Relaxed structures from a DFT study of Sb on P's site at the In core of the 90° Shockley partial in InP (F-43m)

They can include metastable forms and reference structures, such as a clean host or a free molecule. Learned potentials proposed many of the starting structures, and made any amorphous part.

The defect in the dipole's cell (In288P287Sb, charge -2), relaxed in r2SCAN with forces of up to 0.13 eV/Å left:
576
Lattice="20.4103 -20.5032 0.021 22.9027 20.5032 -0.0398 0 0 16.707" pbc="T T T"
P 21.215 -17.517 0.017
In 23.607 -16.648 0.022
P 16.276 -14.093 0.014
P 23.508 -14.09 0.01
In 18.694 -13.241 0.013
P 11.425 -10.688 0.038
P 18.672 -10.679 0.007
In 21.086 -9.825 0.005
P 21.134 -7.266 0.004
P 28.299 -7.27 -0.002
In 8.947 -6.372 0.022
In 16.338 -6.401 0.001
In 23.544 -6.402 -0.001
In 30.699 -6.431 0.012
P 30.763 -3.878 -0.005
P 37.683 -3.924 -0.011
P 16.512 -3.849 0.011
P 23.684 -3.845 -0.002
In 3.924 -2.978 0.032
In 18.95 -2.988 0.005
P 19.366 -0.453 -0.005
In 1.111 0.432 0.024
P 36.876 2.933 -0.002
P 22.076 2.989 -0.01
In 39.282 3.847 -0.019
In 17.38 3.899 -0.007
In 24.497 3.861 -0.012
P 17.443 6.441 0.001
P 24.601 6.419 -0.008
P 31.88 6.353 0.032
In 34.306 7.232 -0.001
In 19.834 7.282 -0.008
In 27.024 7.265 -0.003
P 12.649 9.794 -0.02
P 19.839 9.831 -0.002
P 27.052 9.829 -0.008
In 15.044 10.632 0.022
In 22.235 10.691 -0.011
In 29.473 10.682 0.003
P 22.179 13.246 -0.016
P 29.436 13.247 -0.011
In 17.385 14.036 -0.011
In 24.581 14.101 -0.019
P 24.428 16.655 -0.023
In 19.626 17.497 -0.029
P 8.846 -3.814 0.067
P 3.529 -0.437 0.089
In 8.184 0.437 0.058
In 31.865 3.765 0.092
P 15.004 13.174 0.068
In 33.159 -3.068 0.226
In 14.548 0.593 0.193
P 33.903 -0.623 0.831
In 12.057 0.595 1.459
P 35.979 -0.607 1.765
P 12.754 -3.718 1.927
In 12.673 -6.298 2.032
P 30.002 -0.487 1.982
In 25.348 0.446 2.012
P 11.427 3.038 2.014
In 6.753 3.909 2.042
In 13.789 3.942 2.047
In 9.067 7.286 2.03
P 17.619 -17.508 2.101
In 20.025 -16.649 2.105
P 19.91 -14.093 2.098
P 27.082 -14.051 2.071
In 15.023 -13.274 2.104
In 22.314 -13.238 2.097
P 15.036 -10.691 2.098
P 22.285 -10.682 2.09
P 29.45 -10.678 2.075
In 31.861 -9.893 2.083
In 10.216 -9.767 2.118
In 17.462 -9.83 2.099
In 24.685 -9.819 2.088
P 31.845 -7.361 2.082
P 17.518 -7.263 2.104
P 24.721 -7.267 2.085
P 10.233 -7.178 2.107
In 19.944 -6.409 2.095
In 27.122 -6.418 2.081
P 20.103 -3.85 2.106
P 27.222 -3.865 2.071
P 5.217 -3.809 2.115
In 36.506 -3.11 2.089
In 22.525 -2.97 2.086
In 29.619 -3.025 2.077
In 15.282 -2.93 2.06
P 15.903 -0.442 2.117
P 22.913 -0.429 2.076
In 4.786 0.436 2.145
In 18.276 0.423 2.108
In 40.847 0.445 2.06
P 4.392 2.983 2.079
P 18.509 2.98 2.081
P 25.705 2.992 2.069
In 35.538 3.7 2.086
In 28.165 3.826 2.071
In 20.903 3.852 2.083
P 35.507 6.305 2.074
P 21.006 6.41 2.083
P 28.241 6.398 2.082
P 13.842 6.475 2.08
In 30.678 7.239 2.123
In 16.247 7.263 2.089
In 23.409 7.279 2.083
P 16.245 9.805 2.106
P 23.437 9.839 2.08
P 30.705 9.825 2.093
In 18.633 10.665 2.087
In 25.848 10.699 2.081
P 18.58 13.214 2.086
P 25.81 13.262 2.074
In 20.965 14.085 2.073
In 28.225 14.133 2.081
P 20.824 16.637 2.06
In 23.203 17.511 2.061
P 22.842 20.058 2.06
In 34.226 -6.525 2.2
In 7.644 -2.912 2.174
P 33.029 2.87 2.224
P 34.159 -3.995 2.349
P 7.24 -0.371 2.267
In 32.333 0.386 2.586
P 12.317 -0.416 3.856
In 28.825 0.424 4.033
In 37.11 0.409 3.982
P 30.636 -4.067 4.147
In 11.651 -2.883 4.089
P 26.434 -0.437 4.136
P 39.595 -0.441 4.085
P 14.925 2.973 4.12
P 7.877 3.113 4.148
In 39.275 3.834 4.141
In 10.27 3.942 4.114
P 10.258 6.482 4.12
P 24.428 16.65 4.147
In 19.627 17.525 4.137
P 21.225 -17.516 4.19
In 23.624 -16.658 4.191
P 16.275 -14.106 4.185
P 23.505 -14.103 4.184
In 18.692 -13.25 4.184
In 25.898 -13.243 4.175
P 11.421 -10.684 4.196
P 18.679 -10.689 4.181
P 25.853 -10.694 4.175
In 28.252 -9.867 4.168
In 13.832 -9.771 4.175
In 21.091 -9.831 4.179
P 21.143 -7.274 4.176
P 28.249 -7.33 4.171
P 13.86 -7.184 4.154
In 30.662 -6.584 4.176
In 16.31 -6.369 4.185
In 23.549 -6.403 4.172
In 9.032 -6.237 4.197
P 37.691 -3.899 4.189
P 16.43 -3.805 4.192
P 23.693 -3.849 4.167
P 9.074 -3.63 4.207
In 3.927 -2.987 4.19
In 18.897 -2.968 4.182
In 26.099 -2.983 4.16
P 3.536 -0.443 4.184
P 19.346 -0.436 4.241
In 1.13 0.434 4.164
In 14.714 0.401 4.194
In 21.772 0.438 4.19
P 29.356 2.948 4.178
P 22.086 2.988 4.168
P 36.849 2.96 4.156
In 17.315 3.829 4.161
In 24.507 3.858 4.158
P 17.411 6.386 4.175
P 24.616 6.422 4.166
P 31.876 6.35 4.23
In 34.307 7.227 4.164
In 12.656 7.292 4.167
In 19.805 7.25 4.17
In 27.038 7.284 4.166
P 12.641 9.828 4.17
P 19.827 9.806 4.171
P 27.08 9.855 4.165
In 15.05 10.619 4.2
In 22.222 10.678 4.168
In 29.503 10.736 4.173
P 15.022 13.152 4.242
P 22.171 13.234 4.162
P 29.509 13.32 4.161
In 17.386 14.054 4.177
In 24.571 14.095 4.159
In 31.858 3.762 4.31
In 32.93 -3.116 4.431
In 8.358 0.596 4.392
P 32.246 -0.637 5.056
In 10.844 0.591 5.657
P 30.178 -0.634 5.935
P 36.138 -0.487 6.137
P 20.118 -3.852 6.249
In 29.591 -3.124 6.227
In 7.608 -2.917 6.244
In 40.825 0.43 6.169
P 11.435 3.04 6.178
In 13.825 3.86 6.223
In 28.14 3.85 6.244
P 13.836 6.415 6.237
In 9.067 7.282 6.221
P 25.8 13.245 6.245
In 20.965 14.094 6.248
In 28.213 14.111 6.241
P 20.823 16.649 6.227
In 23.204 17.524 6.227
P 22.857 20.074 6.21
P 17.597 -17.517 6.272
In 20.009 -16.661 6.275
P 19.901 -14.102 6.275
P 27.081 -14.056 6.276
In 15.065 -13.23 6.273
In 22.307 -13.247 6.271
P 15.054 -10.66 6.257
P 22.278 -10.689 6.27
P 29.451 -10.677 6.259
In 31.855 -9.87 6.284
In 10.219 -9.772 6.281
In 17.478 -9.819 6.266
In 24.677 -9.827 6.262
P 17.533 -7.259 6.256
P 24.709 -7.275 6.264
P 31.843 -7.335 6.289
P 10.233 -7.182 6.28
In 34.236 -6.518 6.344
In 19.957 -6.406 6.262
In 27.113 -6.446 6.263
In 12.671 -6.299 6.267
P 27.194 -3.896 6.259
P 5.193 -3.838 6.266
P 12.742 -3.713 6.275
In 22.54 -2.976 6.256
In 36.495 -3.028 6.261
In 15.25 -2.914 6.303
P 6.989 -0.428 6.319
P 22.952 -0.438 6.263
In 4.62 0.429 6.305
In 18.116 0.432 6.313
In 25.362 0.458 6.255
P 4.381 2.989 6.266
P 18.486 2.976 6.256
P 25.693 3.004 6.254
In 20.893 3.842 6.251
In 35.628 3.825 6.276
In 6.753 3.899 6.259
P 21 6.402 6.257
P 28.235 6.415 6.259
P 35.556 6.392 6.252
In 16.233 7.245 6.264
In 23.405 7.268 6.251
In 30.67 7.262 6.299
P 16.242 9.79 6.284
P 23.433 9.828 6.254
P 30.701 9.841 6.267
In 18.632 10.653 6.258
In 25.845 10.685 6.253
P 18.587 13.202 6.256
P 34.182 -3.985 6.437
P 15.657 -0.377 6.417
P 33.21 2.929 6.398
In 33.807 0.427 6.779
P 10.57 -0.426 8.04
In 29.144 0.421 8.191
In 37.339 0.384 8.206
In 28.278 -9.817 8.346
P 13.899 -7.232 8.328
In 16.34 -6.4 8.349
P 37.684 -3.923 8.338
P 8.846 -3.813 8.327
P 16.516 -3.847 8.328
P 23.701 -3.838 8.349
In 3.925 -2.978 8.35
In 18.954 -2.986 8.344
In 26.111 -2.959 8.345
In 11.267 -2.893 8.264
P 19.374 -0.451 8.342
P 26.643 -0.433 8.265
P 39.744 -0.45 8.298
In 21.778 0.442 8.333
P 36.872 2.93 8.349
P 7.935 3.004 8.324
P 22.078 2.991 8.342
P 29.397 2.969 8.307
P 15.007 3.11 8.335
In 39.278 3.844 8.333
In 10.298 3.906 8.276
In 17.383 3.903 8.348
In 24.498 3.862 8.342
P 10.257 6.45 8.302
P 24.602 6.42 8.346
In 34.308 7.233 8.342
In 12.659 7.257 8.324
In 19.833 7.286 8.346
P 12.648 9.795 8.336
P 27.053 9.826 8.347
In 22.234 10.693 8.342
P 22.178 13.248 8.337
P 29.437 13.247 8.338
In 17.385 14.037 8.34
In 24.58 14.103 8.334
P 24.428 16.657 8.313
In 19.626 17.499 8.322
P 21.213 -17.517 8.366
In 23.605 -16.648 8.364
P 16.277 -14.095 8.367
P 23.508 -14.09 8.36
In 18.694 -13.241 8.366
In 25.893 -13.199 8.352
P 11.425 -10.686 8.364
P 18.674 -10.678 8.361
P 25.873 -10.652 8.352
In 13.844 -9.804 8.352
In 21.088 -9.822 8.358
P 21.14 -7.262 8.357
P 28.302 -7.267 8.353
In 8.947 -6.371 8.369
In 23.55 -6.397 8.354
In 30.703 -6.427 8.369
P 30.772 -3.871 8.353
P 3.526 -0.436 8.424
In 1.107 0.432 8.365
In 8.181 0.435 8.381
In 31.882 3.765 8.445
P 17.443 6.445 8.354
P 31.883 6.353 8.381
In 27.026 7.262 8.352
P 19.838 9.835 8.351
In 15.045 10.627 8.371
In 29.474 10.681 8.36
P 15.006 13.168 8.414
In 14.555 0.597 8.548
In 33.172 -3.056 8.584
P 33.924 -0.615 9.182
In 12.069 0.61 9.807
P 35.997 -0.612 10.146
P 12.816 -3.718 10.246
P 27.083 -14.059 10.424
In 22.314 -13.237 10.448
P 15.037 -10.687 10.449
P 22.286 -10.68 10.444
P 29.45 -10.679 10.43
In 31.86 -9.89 10.439
In 24.686 -9.817 10.444
P 31.846 -7.357 10.44
P 24.724 -7.263 10.44
P 10.247 -7.216 10.433
In 19.948 -6.404 10.446
In 27.126 -6.413 10.438
In 12.68 -6.3 10.387
P 27.235 -3.859 10.431
P 5.167 -3.82 10.444
In 36.521 -3.114 10.446
In 22.534 -2.966 10.435
In 29.635 -3.018 10.444
In 7.546 -2.865 10.36
In 15.329 -2.927 10.39
P 30.054 -0.484 10.369
P 22.953 -0.427 10.416
In 25.403 0.439 10.354
In 40.845 0.441 10.413
P 4.381 3.001 10.43
P 11.429 3.047 10.366
P 18.516 2.986 10.434
P 25.715 2.989 10.416
In 35.54 3.706 10.439
In 28.178 3.808 10.426
In 6.753 3.897 10.394
In 13.793 3.948 10.4
In 20.908 3.856 10.435
P 35.509 6.312 10.422
P 21.007 6.413 10.435
P 28.245 6.382 10.432
P 13.843 6.48 10.433
In 9.066 7.285 10.386
In 16.249 7.268 10.443
In 23.409 7.279 10.436
P 23.434 9.838 10.433
P 30.705 9.812 10.445
In 18.633 10.669 10.441
In 25.844 10.695 10.433
P 18.579 13.218 10.439
P 25.807 13.258 10.426
In 20.964 14.089 10.427
In 28.225 14.122 10.43
P 20.829 16.642 10.412
In 23.211 17.514 10.408
P 22.845 20.061 10.409
P 17.616 -17.51 10.453
In 20.022 -16.65 10.456
P 19.91 -14.093 10.451
In 15.025 -13.271 10.456
In 10.224 -9.795 10.454
In 17.462 -9.825 10.451
P 17.521 -7.257 10.454
In 34.233 -6.535 10.548
P 20.109 -3.844 10.45
P 15.924 -0.434 10.465
In 18.294 0.429 10.456
In 4.758 0.459 10.483
In 30.681 7.228 10.476
P 16.244 9.809 10.46
P 7.201 -0.335 10.584
P 33.041 2.869 10.576
P 34.179 -4.012 10.691
In 32.416 0.367 10.983
P 12.373 -0.35 12.214
In 37.122 0.414 12.34
In 11.874 -2.824 12.44
P 39.603 -0.44 12.448
In 28.86 0.405 12.435
P 21.22 -17.516 12.544
In 23.613 -16.647 12.544
P 16.276 -14.104 12.539
P 23.504 -14.095 12.537
In 18.692 -13.248 12.538
In 25.901 -13.245 12.529
P 11.42 -10.69 12.549
P 18.677 -10.686 12.534
P 25.857 -10.694 12.529
In 28.255 -9.862 12.522
In 13.831 -9.774 12.528
In 21.09 -9.829 12.532
P 21.142 -7.271 12.529
P 28.256 -7.323 12.526
P 13.865 -7.186 12.507
In 30.667 -6.562 12.532
In 16.316 -6.364 12.537
In 23.549 -6.4 12.526
P 30.659 -4.046 12.515
P 16.443 -3.8 12.543
P 23.693 -3.846 12.522
In 3.925 -2.972 12.544
In 18.909 -2.966 12.531
In 26.102 -2.982 12.519
P 3.539 -0.43 12.539
P 26.455 -0.438 12.496
In 1.129 0.434 12.519
In 14.763 0.433 12.548
In 21.791 0.435 12.528
P 29.362 2.941 12.54
P 14.943 2.997 12.474
P 22.09 2.986 12.518
P 36.852 2.965 12.513
P 7.873 3.087 12.5
In 17.331 3.844 12.516
In 24.512 3.848 12.509
In 39.278 3.834 12.497
In 10.261 3.932 12.467
P 17.416 6.399 12.53
P 24.613 6.412 12.516
P 10.256 6.474 12.474
In 34.309 7.223 12.516
In 12.652 7.289 12.521
In 19.81 7.258 12.523
In 27.034 7.265 12.515
P 12.641 9.826 12.523
P 19.828 9.812 12.525
P 27.066 9.833 12.516
In 22.223 10.682 12.522
In 29.487 10.702 12.526
P 22.171 13.238 12.516
P 29.486 13.277 12.514
In 17.385 14.053 12.534
In 24.572 14.098 12.512
P 24.43 16.653 12.5
In 19.634 17.526 12.494
In 9.036 -6.388 12.551
P 37.699 -3.901 12.551
Sb 9.111 -3.575 12.569
P 19.363 -0.434 12.587
P 31.879 6.342 12.586
In 15.05 10.618 12.557
P 15.022 13.151 12.599
In 8.349 0.557 12.736
In 31.863 3.753 12.662
In 32.967 -3.087 12.759
P 32.281 -0.64 13.413
In 10.838 0.579 14.005
P 30.196 -0.608 14.364
P 36.15 -0.486 14.497
In 40.836 0.431 14.529
P 11.429 3.032 14.531
P 17.6 -17.517 14.629
In 20.011 -16.661 14.632
P 19.901 -14.101 14.629
P 27.083 -14.066 14.629
In 15.065 -13.23 14.627
In 22.306 -13.246 14.628
P 15.051 -10.659 14.613
P 22.277 -10.688 14.624
P 29.451 -10.68 14.612
In 31.855 -9.869 14.636
In 17.476 -9.817 14.62
In 24.677 -9.825 14.613
P 17.53 -7.257 14.611
P 24.71 -7.274 14.617
P 31.845 -7.334 14.641
In 19.954 -6.405 14.616
In 27.113 -6.44 14.616
In 12.68 -6.304 14.619
P 20.109 -3.851 14.609
P 27.198 -3.891 14.619
P 5.143 -3.849 14.644
In 29.589 -3.088 14.583
In 22.532 -2.977 14.61
In 36.494 -3.03 14.62
P 22.94 -0.439 14.615
In 25.348 0.453 14.605
P 4.37 3.004 14.621
P 18.492 2.979 14.609
P 25.694 2.999 14.608
In 20.899 3.84 14.603
In 28.142 3.849 14.602
In 35.631 3.831 14.633
In 6.754 3.885 14.613
In 13.821 3.858 14.576
P 13.835 6.413 14.591
P 21.002 6.401 14.609
P 28.232 6.413 14.613
P 35.554 6.396 14.61
In 16.232 7.246 14.62
In 9.067 7.279 14.574
In 23.407 7.264 14.603
P 16.241 9.792 14.642
P 23.431 9.825 14.606
P 30.701 9.831 14.622
In 18.632 10.653 14.614
In 25.842 10.68 14.604
P 18.588 13.202 14.612
P 25.798 13.241 14.597
In 20.966 14.095 14.603
In 28.215 14.1 14.598
P 20.83 16.651 14.586
In 23.214 17.525 14.589
P 22.867 20.075 14.572
In 10.227 -9.801 14.653
P 10.249 -7.222 14.661
In 34.237 -6.515 14.701
P 12.804 -3.716 14.658
In 15.296 -2.912 14.677
P 6.964 -0.38 14.707
In 18.133 0.434 14.664
In 4.596 0.451 14.674
In 30.668 7.254 14.653
P 34.18 -3.982 14.787
In 7.505 -2.868 14.774
P 15.678 -0.371 14.773
P 33.214 2.932 14.763
In 33.825 0.435 15.131
P 10.565 -0.433 16.385
In 29.056 0.426 16.52
In 11.265 -2.899 16.612
P 26.57 -0.435 16.647
In 37.352 0.393 16.552
In 10.3 3.903 16.63
In 25.893 -13.2 16.701
P 25.872 -10.653 16.703
In 13.843 -9.806 16.711
In 28.277 -9.819 16.697
P 13.898 -7.234 16.687
In 26.088 -2.96 16.696
P 39.748 -0.451 16.656
In 21.767 0.441 16.687
P 7.937 3.005 16.688
P 29.382 2.973 16.673
P 15.003 3.106 16.688
P 10.258 6.448 16.656
In 12.66 7.256 16.678
